Formula, Symmetry, Method, Result
Ca4Pd2Zn3, C2/m, r²SCAN, Ca 3d PDOS at E_F (states/eV/Ca atom) 0.54; Pd 4d PDOS at E_F (states/eV/Pd atom) 0.11; Zn 3d PDOS at E_F (states/eV/Zn atom) 0.006
Nb2(PO4)3, C2/c, r²SCAN, Nb 4d PDOS at E_F (states/eV/Nb atom) 0.99; P 3p PDOS at E_F (states/eV/P atom) 0.041; O 2p PDOS at E_F (states/eV/O atom) 0.043
TaNiGe, Pnma, r²SCAN, Ta 5d PDOS at E_F (states/eV/Ta atom) 0.69; Ni 3d PDOS at E_F (states/eV/Ni atom) 0.50; Ge 4s PDOS at E_F (states/eV/Ge atom) 0.007; Ge 4p PDOS at E_F (states/eV/Ge atom) 0.11
ZrPdGa2, Cmcm, r²SCAN, Zr 4d PDOS at E_F (states/eV/Zr atom) 1.04; Pd 4d PDOS at E_F (states/eV/Pd atom) 0.30; Ga 4s PDOS at E_F (states/eV/Ga atom) 0.038; Ga 4p PDOS at E_F (states/eV/Ga atom) 0.18
2H-niobium ditelluride, P63/mmc, r2SCAN+rVV10, Nb 4d PDOS at E_F (states/eV/Nb atom) 0.92; Te 5s PDOS at E_F (states/eV/Te atom) 0.012; Te 5p PDOS at E_F (states/eV/Te atom) 0.20
BaMg4Ga, Pmma, r²SCAN, Ba 5d PDOS at E_F (states/eV/Ba atom) 0.82; Ga 4s PDOS at E_F (states/eV/Ga atom) 0.023; Ga 4p PDOS at E_F (states/eV/Ga atom) 0.39
platinum silicide (PtSi), P4/nmm, r²SCAN, Pt 5d PDOS at E_F (states/eV/Pt atom) 0.064; Si 3p PDOS at E_F (states/eV/Si atom) 0.10
Ti2PdIn, P4/mmm, r²SCAN, Ti 3d PDOS at E_F (states/eV/Ti atom) 0.85; Pd 4d PDOS at E_F (states/eV/Pd atom) 0.25; In 5s PDOS at E_F (states/eV/In atom) 0.014; In 5p PDOS at E_F (states/eV/In atom) 0.30
MgCu4Al8, I4/mmm, r²SCAN, Cu 3d PDOS at E_F (states/eV/Cu atom) 0.068; Al 3p PDOS at E_F (states/eV/Al atom) 0.18
La2Ni3GaGe4, P-4m2, r²SCAN, La 5d PDOS at E_F (states/eV/La atom) 0.48; La 4f PDOS at E_F (states/eV/La atom) 0.091; Ni 3d PDOS at E_F (states/eV/Ni atom) 0.50; Ga 4s PDOS at E_F (states/eV/Ga atom) 0.051; Ga 4p PDOS at E_F (states/eV/Ga atom) 0.13; Ge 4s PDOS at E_F (states/eV/Ge atom) 0.046
Tc2N, P63/mmc, r²SCAN, Tc 4d PDOS at E_F (states/eV/Tc atom) 0.59; N 2p PDOS at E_F (states/eV/N atom) 0.17
Y12Co5Ag, Immm, r²SCAN, Y 4d PDOS at E_F (states/eV/Y atom) 0.68; Co 3d PDOS at E_F (states/eV/Co atom) 0.40; Ag 4d PDOS at E_F (states/eV/Ag atom) 0.033